Compound  Theory  Remark  Reaction energy (each species adsorbed separately) [eV]
elementary step CCHCHCHCHC* + O* → CCHCHCHCC* + OH* on Ir(100)  optB88-vdW//rev-vdW-DF2  not checked against measurements  -0.35